Ru₂Co₂NiRh intermetallic [Pmm2] by MACE-MPA-0 (machine-learned potential) -> alloy formation enthalpy from the Pmm2 parent compounds RuCoNi and RuCoRh 10.31 meV per atom